First-principles data

1. In1 La1 Se2 (Pmn2$_{1}$): r²SCAN volume per atom 27.1 Å3/atom
2. SrAgAl6 (P4/mmm): PET-OMat-S (machine-learned potential) volume per atom 21.0 Å3/atom
3. Sr3AsCl3 (Pm-3m): PET-OMAD-S (machine-learned potential) volume per atom 31.2 Å3/atom
4. YCuIn (P-62m): TM volume per atom 20.4 Å3/atom